Formula & Symmetry & Case & Theory & Theoretical E$_{gap}$ [eV] \\
\hline
LiPF$_{6}$ & P312, no. 149 & start: r²SCAN & GW (G0W0@r²SCAN) & 13.97 \\